Simulation summary

Compound & Space group & Method & Remark & Tm spin magnetic moment m$_s$ [μB] & experimental value \\
\hline
hcp Tm & P63/mmc & BLYP & 4f moments left out & 0.00 & ordered moment = 7 μB (hexagonal, for Tm, neutron diffraction) \\